Computed values

Calculations on a Sb atom occupying a Si lattice site in Sn₂Ge₅Si in Pmm2 (1 in 4) with r2SCAN+D3(BJ) yield a theoretical energy of the lowest unoccupied state relative to the highest occupied state of 0.000 eV. With PBEsol, we obtain for a neutral Ge vacancy in Sn2GeSe3 in P3m1 (24-atom cell) a theoretical energy of the lowest unoccupied state relative to the highest occupied state of 0.000 eV. With vdW-DF-cx, we obtain for a neutral As vacancy defect (next to 2 B) in In₂B₂PAs₃ in Cm (32-atom cell) a theoretical energy of the lowest unoccupied state relative to the highest occupied state of 0.000 eV. With r2SCAN+D3(BJ)-ATM, we obtain for a neutral Li interstitial in NbVI6 in P-31m (24-atom cell) (remark: doubtful: the run may have ended in a false, metastable or unconverged electronic or spin state) a theoretical energy of the lowest unoccupied state relative to the highest occupied state of 0.000 eV. Calculations on N substituting for O (next to 3 Zr) in PbZrO3 in P21/c (1 in 24) with PBE0-1/3 yield a theoretical energy of the lowest unoccupied state relative to the highest occupied state of 3.714 eV, a total spin magnetic moment of the cell of 1 μB and a largest on-site spin moment of 0.719 μB. Calculations on a Mn atom occupying a Sn lattice site in rock-salt SnSe (1 in 16) with mBJ yield a theoretical energy of the lowest unoccupied state relative to the highest occupied state of 0.000 eV. With PBEsol, we obtain for a Ti atom occupying a Ge lattice site in α-GeTe (1 in 16) a theoretical energy of the lowest unoccupied state relative to the highest occupied state of 0.000 eV. Calculations on Sr₃CuPtO₆ in C2/c with HSE12 (remark: not the ground state) yield a theoretical energy of the lowest unoccupied state relative to the highest occupied state of 3.902 eV and a largest on-site spin moment of 0.749 μB. With LDA, we obtain for a neutral N-on-C antisite in NaHCN2 in Pbcm (40-atom cell) a theoretical energy of the lowest unoccupied state relative to the highest occupied state of 0.773 eV. With M05, we obtain for an Ag atom occupying a Zr lattice site in ZrS₃ in P2₁/m (1 in 8) a theoretical energy of the lowest unoccupied state relative to the highest occupied state of 1.140 eV, a total spin magnetic moment of the cell of 1 μB and a largest on-site spin moment of 0.227 μB. Calculations on a Ti atom occupying a Bi lattice site in GeBi₂Se₄ in R3̄m (1 in 8) with HSE06 yield a theoretical energy of the lowest unoccupied state relative to the highest occupied state of 0.676 eV, a total spin magnetic moment of the cell of 1 μB and a largest on-site spin moment of 0.927 μB. With HSE06, we obtain for a neutral Ru vacancy defect in RuSbP in Pmn2₁ (24-atom cell) a theoretical energy of the lowest unoccupied state relative to the highest occupied state of 0.185 eV. Calculations on a N atom occupying an O lattice site (site 1 of 3) in SrAl₂O₄ in Ama2 (12.5% N) with optB86b-vdW yield a theoretical energy of the lowest unoccupied state relative to the highest occupied state of 0.434 eV. Calculations on Al7P5Sb2 in Cm with LDA yield a theoretical energy of the lowest unoccupied state relative to the highest occupied state of 0.114 eV. With HSE06, we obtain for a Cd atom occupying an Ag lattice site in AgAuS₂ in P1̄ (1 in 9) (remark: doubtful: a missing or small moment may come from starting with too little spin, or none) a theoretical energy of the lowest unoccupied state relative to the highest occupied state of 0.000 eV. With HSE06, we obtain for an Au atom occupying a Zr lattice site in Ruddlesden-Popper Ba₂ZrO₄ in I4/mmm (1 in 5) a theoretical energy of the lowest unoccupied state relative to the highest occupied state of 1.990 eV, a total spin magnetic moment of the cell of 1 μB and a largest on-site spin moment of 0.420 μB. Calculations on stannite-type Cu₂CdSnTe₄ with HSE06 yield a theoretical energy of the lowest unoccupied state relative to the highest occupied state of 0.673 eV. Calculations on a Ga atom occupying a Si lattice site (site 1 of 2) in PdSi₃P₄ in I4̄2m (1 in 12) with TM yield a theoretical energy of the lowest unoccupied state relative to the highest occupied state of 0.000 eV. With AM05, we obtain for a Na atom occupying a Ge lattice site in half-Heusler TiPtGe in F4̄3m (1 in 8) a theoretical energy of the lowest unoccupied state relative to the highest occupied state of 0.000 eV. With LC-ωPBE, we obtain for an As atom occupying an O lattice site in rhombohedral ScCuO₂ (3.85% As) a theoretical energy of the lowest unoccupied state relative to the highest occupied state of 6.019 eV, a total spin magnetic moment of the cell of 1 μB and a largest on-site spin moment of 0.299 μB. Calculations on a W atom occupying a Sn lattice site in stannite-type Ag₂ZnSnS₄ (1 in 4) with r2SCAN yield a theoretical energy of the lowest unoccupied state relative to the highest occupied state of 0.000 eV. Calculations on a neutral Ge-on-Tl antisite defect in Tl₂MnGeCl₆ in R3̄ (30-atom cell) with HSE06 (remark: not the ground state) yield a theoretical energy of the lowest unoccupied state relative to the highest occupied state of 1.352 eV, a total spin magnetic moment of the cell of 16 μB and a largest on-site spin moment of 4.577 μB. Calculations on a neutral Be vacancy in Be2Cl3I in Cm (36-atom cell) with DD-r2SCANH yield a theoretical energy of the lowest unoccupied state relative to the highest occupied state of 4.706 eV. Calculations on Ga₈As₅Sb₃ in Pmm2 with LDA yield a theoretical energy of the lowest unoccupied state relative to the highest occupied state of 0.053 eV. With HSE06+D3(BJ), we obtain for P substituting for Se in TeOSe in P21/m (1 in 8) a theoretical energy of the lowest unoccupied state relative to the highest occupied state of 0.999 eV, a total spin magnetic moment of the cell of 1 μB and a largest on-site spin moment of 0.530 μB. Calculations on Cr substituting for Mn in stannite-type CuMn2InSe4 in I-42m (1 in 8) with mBEEF yield a theoretical energy of the lowest unoccupied state relative to the highest occupied state of 0.460 eV. With PBE0, we obtain for a Ti atom occupying a Mn lattice site in purpurite (MnPO₄) (25% Ti) (remark: not the ground state) a theoretical energy of the lowest unoccupied state relative to the highest occupied state of 1.395 eV, a total spin magnetic moment of the cell of 13 μB and a largest on-site spin moment of 4.231 μB. Calculations on an As atom occupying an O lattice site in BaAlBO₃F₂ in P6̄2c (1 in 18) with RS-DDH yield a theoretical energy of the lowest unoccupied state relative to the highest occupied state of 4.022 eV, a total spin magnetic moment of the cell of 1 μB and a largest on-site spin moment of 0.260 μB. Calculations on stannite-type Cu₂ZnGeSe₄ with PBEsol yield a theoretical energy of the lowest unoccupied state relative to the highest occupied state of 0.000 eV and a theoretical largest energy gap near the Fermi level of 0.278 eV. As measured, Cu2ZnGeSe4 (phase not stated) has a band gap of 1.63 eV (direct). Calculations on an As atom occupying a N lattice site in cubic antiperovskite Sr₃NBi (1 in 7) with PBEsol+D3 yield a theoretical energy of the lowest unoccupied state relative to the highest occupied state of 0.063 eV. With LDA, we obtain for a neutral P-on-Ga antisite defect in GaAl₃PAs₃ in P3m1 (32-atom cell) a theoretical energy of the lowest unoccupied state relative to the highest occupied state of 0.000 eV. Calculations on a Bi atom occupying a Se lattice site (3-fold site) in TiSe₅ in Cmcm (5% Bi) with r2SCAN+D3(BJ)-ATM yield a theoretical energy of the lowest unoccupied state relative to the highest occupied state of 0.000 eV.